Computed values

Rb6MgTl6Sn6 in R-3, No. 148, (10-11) face | r2SCAN meta-GGA | ionization potential: 2.22 eV
Ag3Au5S4 in R-3m, No. 166 | r2SCAN meta-GGA | formation energy: -0.14 eV/atom
Cs3VSe4 in Pnma, No. 62 | HSE06 hybrid DFT | computed least direct gap: 2.40 eV
Sr4Ga8Ge15 in R3, (12-32) surface | r2SCAN+rVV10 (remark: perhaps lowered by a distortion) | surface energy: 0.97 J/m2